DFT results

When a (100)-oriented surface of YbFe₄Ge₂ (P4₂/mnm, tetragonal) (slab thickness = 7.1 Å) is calculated with HSE03 (remark: doubtful: it includes the strain energy of another functional's geometry), the surface energy is 1.38 J/m2.
We ran LDA on a (010)-oriented surface of CrMoAs₂ (Pmc2₁, orthorhombic) (slab thickness = 18.7 Å) (remark: doubtful: it includes the strain energy of another functional's geometry) and found that its surface energy is 2.56 J/m2.
When the (010) surface of Nb5Al (Cmmm) (13.6 Å film) is calculated with PBEsol, the surface energy is 2.66 J/m2.
We ran r2SCAN on a (110)-oriented surface of ZrAuZn₂ (F4̄3m, cubic) (slab thickness = 4.5 Å) and found that its surface energy is 1.24 J/m2.
We ran rVV10 on the (10-10) surface of NaYTl2Cl6 (R-3) (8.7 Å film) (remark: doubtful: it includes the strain energy of another functional's geometry) and found that its surface energy is 0.39 J/m2.
We ran PET-OMAD-S (machine-learned potential) on a (100)-oriented surface of monoclinic hafnium dioxide (P2₁/c, monoclinic) (slab thickness = 10.0 Å) and found that its surface energy is 1.77 J/m2.
When a (112̄0)-oriented surface of SrBeAsH (P3m1, trigonal) (slab thickness = 4.0 Å) is calculated with PBEsol+D3(BJ) (remark: doubtful: it includes the strain energy of another functional's geometry), the surface energy is 1.22 J/m2.
We ran PET-OMat-S (machine-learned potential) on a (110)-oriented surface of Tl₅Br₄I (C2/m, monoclinic) (slab thickness = 8.9 Å) and found that its surface energy is 0.12 J/m2.
When a (001)-oriented surface of ZrPtSi₂ (Cmcm, orthorhombic) (slab thickness = 5.9 Å) is calculated with HISS (remark: doubtful: it includes the strain energy of another functional's geometry), the surface energy is 1.79 J/m2.
We ran r2SCAN on the (110) surface of Fe2Pt4Ni3 (C2/m) (10.2 Å film) and found that its surface energy is 2.21 J/m2.
When the (100) surface of Al2BP2As (I-4m2) (9.1 Å film) is calculated with PET-OMAD-S+D3(BJ) (machine-learned potential), the surface energy is 1.15 J/m2.
When a (100)-oriented surface of ScAlGe (Cmcm, orthorhombic) (slab thickness = 9.8 Å) is calculated with PET-OMat-S (machine-learned potential), the surface energy is 1.16 J/m2.